{"compound": "KCdTl", "space_group": "Imma, #74", "method": "r2SCAN meta-GGA", "magnetic moment per atom [μB per atom]": 0.00}
{"compound": "CaCoAs", "space_group": "Pnma, #62", "method": "r2SCAN meta-GGA", "magnetic moment per atom [μB per atom]": 0.66}
{"compound": "CaVO3", "space_group": "P4mm, #99", "method": "r²SCAN+U+rVV10", "magnetic moment per atom [μB per atom]": 0.00}
{"compound": "NbCoB2", "space_group": "Pnma, #62", "method": "DFT (PBE)", "magnetic moment per atom [μB per atom]": 0.00}
{"compound": "yttrium metaborate (YB3O6)", "space_group": "C2, #5", "method": "HSE06 hybrid DFT", "magnetic moment per atom [μB per atom]": 0.00}
{"compound": "lithium tetrafluoroborate (LiBF4)", "space_group": "R-3, #148", "method": "r²SCAN+rVV10", "magnetic moment per atom [μB per atom]": 0.00}
{"compound": "Li4Sb2S5", "space_group": "C2/m, #12", "method": "r2SCAN meta-GGA", "magnetic moment per atom [μB per atom]": 0.00}
{"compound": "lithium metaplumbate (Li2PbO3)", "space_group": "C2/m, #12", "method": "DFT (PBE)", "magnetic moment per atom [μB per atom]": 0.00}